Simulation summary

## amorphous InGaZnO4, O atom (bonded to 1 In, 1 Ga and 2 Zn; 2.95 Å from the defect) at an O vacancy (charge +2; the missing O was bonded to 2 In and 1 Zn; nearest metals Zn at 2.1 Å, In at 2.2 Å, In at 2.4 Å, Ga at 3.1 Å and Ga at 3.4 Å)
r²SCAN results
remark: such values missed their lab check; a learned potential made the glass
¹⁷O quadrupole coupling constant (C_Q): 3.48 MHz
η$_{Q}$: 0.46